Computed values

compound; space group; system; method; remark; result
Ni2Al3; P-3m1; added Si atom, kick-out configuration on an Al site; RPBE + defect scattering theory; "not checked against measurements; less reliable, as a host atom has left its site"; residual resistivity in the dilute limit (averaged over directions) 6.86 μΩ cm per at.%
CoSi2; Fm-3m; complex formed by interstitial vanadium and a Co monovacancy, in a hole beside the vacant site; RPBE + defect scattering theory; not checked against measurements; residual resistivity in the dilute limit 20.6 μΩ cm per at.%
Cu3Al; Pmmn; O–vacancy defect pair (O_i–V_Al), in the setting with a < b; PBEsol + defect scattering theory; "not checked against measurements; only metastable, as the same atoms are lower as a pair"; residual resistivity in the dilute limit (averaged over directions) 15.1 μΩ cm per at.%
PtAl2; Fm-3m; added C atom, kick-out configuration on an Pt site; RPBE + defect scattering theory; "not checked against measurements; less reliable, as a host atom has left its site; another form has nearly the same energy"; residual resistivity in the dilute limit 17.5 μΩ cm per at.%
Ti5Si3; P63/mcm; interstitial O next to a vacancy of Ti, vacancy on the 6g Ti site; RPBE + defect scattering theory; "not checked against measurements; only the initial slope, as a whole at.% may add far less"; residual resistivity in the dilute limit (averaged over directions) 77.4 μΩ cm per at.%